compound, space group, theory, remark, maximum local spin moment [Bohr magnetons]
tetragonal Cs2VF4, No. 139, r2SCAN+D3(BJ)-ATM, not the ground state, 2.416